LDA predicts that the polar Pca2₁ phase of Hf0.5Zr0.5O2 with 3.12 cat.% Al and H on 1.56% of anion sites (stress-free, one quasi-random Zr16Hf15AlO63H cell, single domain, axis 1 the long one and 3 along the polarization as counted from fluorite) (remark: not checked against measurements) has a piezo coefficient d33 of -3.5 pm/V, a piezo coefficient d31 of -1.1 pm/V, a piezo coefficient d32 of -2.3 pm/V, a piezo coefficient d15 of -1.8 pm/V, a piezo coefficient d24 of 8.3 pm/V and a d33,f (clamped film, along c) of -4.65 pm/V. LDA gives polar orthorhombic (Pca21) HfO2 with Li on 6.25% of the cation sites and compensating vacancies on 4.69% of the O sites (stress-free, one quasi-random Hf30Li2O61 cell, single domain, axis 1 the long one and 3 along the polarization as counted from fluorite) (remark: not checked against measurements; uncertain, as one strain is very soft) a piezo coefficient d33 of -0.8 pm/V, a piezo coefficient d31 of 4.1 pm/V, a piezo coefficient d32 of -3.7 pm/V, a piezo coefficient d15 of 3.6 pm/V and a piezo coefficient d24 of 12.6 pm/V. HSE06 predicts that polar Pca2₁ Hf0.5Zr0.5O2 with cation-site fractions of 6.25% Ge and 6.25% Ce (stress-free, one quasi-random Hf14Zr14Ge2Ce2O64 cell, single domain, axis 1 the long one and 3 along the polarization as counted from fluorite) (remark: not checked against measurements; uncertain, as one strain is very soft) has a piezo coefficient d33 of -2.7 pm/V, a piezo coefficient d31 of -8.4 pm/V, a piezo coefficient d32 of -1.8 pm/V, a piezo coefficient d15 of -14.4 pm/V and a piezo coefficient d24 of 14.5 pm/V.